Computed values

r²SCAN predicts that Li4InTaO6 [C2] has a mean atoms-in-molecules (AIM) charge on Li of 0.91 e, a mean atoms-in-molecules (AIM) charge on In of 1.92 e, a mean atoms-in-molecules (AIM) charge on Ta of 2.97 e and a mean atoms-in-molecules (AIM) charge on O of -1.42 e. r²SCAN gives AgAu12Zn3 intermetallic [P4/mmm, No. 123] a mean atoms-in-molecules (AIM) charge on Ag of 0.28 e, a mean atoms-in-molecules (AIM) charge on Au of -0.20 e and a mean atoms-in-molecules (AIM) charge on Zn of 0.70 e. r²SCAN predicts that the yttrium palladium silicide Y2PdSi [Amm2, No. 38] has a mean atoms-in-molecules (AIM) charge on Y of 1.65 e, a mean atoms-in-molecules (AIM) charge on Pd of -1.70 e and a mean atoms-in-molecules (AIM) charge on Si of -1.60 e. r²SCAN gives Y2Cu3In5 intermetallic [Ibam, No. 72] a mean atoms-in-molecules (AIM) charge on Y of 1.65 e, a mean atoms-in-molecules (AIM) charge on Cu of -0.59 e and a mean atoms-in-molecules (AIM) charge on In of -0.31 e.